Calculated properties

the gas-phase reaction CuCl(C2H4) → CuCl + C2H4 by a collision-limit estimate on r2SCAN-D4//PBE0-D3(BJ) (remark: not checked against measurements) → log10 of the upper-bound first-order rate constant (s⁻¹) in the high-pressure limit at 200 °C -4.6, log10 of the upper-bound first-order rate constant (s⁻¹) in the high-pressure limit at 300 °C -0.8, log10 of the upper-bound first-order rate constant (s⁻¹) in the high-pressure limit at 400 °C 1.9
amorphous In-Zn mixed oxide with a molar In-to-Zn ratio of 1:1, In atom (with a share of the trapped electrons; neighbours O at 2.13, 2.15 and 2.25 Å; nearest metal Zn at 2.82 Å; 5.15 Å from the defect) at an O vacancy holding one H (charge -1; as H on metal; the missing O was bonded to 2 In and 1 Zn; nearest metals In at 1.9 Å, Zn at 2.1 Å, In at 2.2 Å, In at 3.2 Å and Zn at 3.6 Å) by r²SCAN (remark: not checked against measurements; a learned potential made the glass; the structure isn't a minimum in HSE06; it may ionize in a larger cell; metals trap two of the electrons, and in HSE06 such forms are almost never as stable as charge +1; without the cell's charged background, about 0.2 eV higher per unit of positive charge; with the core hole its sign may differ) → initial-state In 1s binding energy relative to the average for indium in the defect-free film 0.12 eV, initial-state In 1s core-level binding energy shift relative to the same atom in the defect-free structure 0.09 eV
amorphous Ga-Zn mixed oxide with a molar Ga-to-Zn ratio of 5:1, O atom (bonded to 2 Ga and 1 Zn; to 3 Ga without the defect; 2.91 Å from the defect) at an O vacancy holding one H (charge +1; as H on metal; the missing O was bonded to 3 Ga; nearest metals Ga at 1.8 Å, Ga at 2.0 Å, Ga at 2.0 Å, Zn at 3.2 Å and Ga at 3.4 Å) by LAK on r2SCAN geometries (remark: such values missed their lab check; a learned potential made the glass; includes a lasting rearrangement of the glass) → C_Q(¹⁷O) -5.66 MHz
the gas-phase dissociative ionization e⁻ + GaS → Ga⁺ + S + 2 e⁻ by r2SCAN-D4//ωB97X-D3(BJ) (remark: not checked against measurements) → thermochemical reaction threshold ΔE(0 K) 9.94 eV
gas-phase dissociation HfCpH⁺ → HfCp + H⁺ by ωB97M-V//ωB97X-D3(BJ) (remark: not checked against measurements) → ΔE of dissociation at 0 K 10.32 eV
Mo(110) with a terrace Cl coverage of 5.4 nm⁻², etch step *MoOCl3 + *Cl → MoOCl4(g) (the Mo is an adatom, and takes Cl from the terrace), periodic surface cell, 1.12 nm² in area by r2SCAN+rVV10 (remark: the saddle may be that of another motion) → Bader charge of the reacting Cl atom in the activated complex -0.59 e
melt-quenched amorphous InGaZnO4 (quench rate 270 K/ps), O atom (of a hydroxyl; neighbours Ga at 1.87 Å (which has 4 O), In at 2.14 Å (6 O); H at 1.022 Å; 1.02 Å from the defect) at interstitial H (charge +1; as a hydroxyl; nearest metals Ga at 2.3 Å, Zn at 2.5 Å, Zn at 2.7 Å, In at 2.8 Å and In at 3.5 Å), spectral broadening 1 eV, measured ZnO peak used as the energy calibration standard by r2SCAN with a full core hole (remark: such values missed their lab check; a learned potential made the glass; includes a lasting rearrangement of the glass) → leading-edge position of the O K-edge XAS at σ_abs = 0.25 Mb 533.26 eV, E_centroid (O K-edge XAS, 528–548 eV) 539.71 eV, O K-edge XAS peak position (1st of 4 peaks) 534.6 eV, O K-edge absorption peak energy (2nd of 4 peaks) 540.4 eV, hν at O K-edge XAS peak 3 of 4 544.1 eV, photon energy of the 4th of 4 absorption maxima at the oxygen K edge 546.7 eV
gas-phase reaction Ti(NMe2)4(NHMe2) → Ti(NMe2)4 + HNMe2 by PBE0-D3(BJ) (remark: a ligand is only loosely held) → reactant Ti-N distance to the leaving group 3.794 Å, total bond order to the leaving ligand (Wiberg-Mayer analysis) 0.00, q_Bader(LG), reactant (LG = leaving group) -0.01 e, vertical bond dissociation energy, electronic energy only 32 kJ mol⁻¹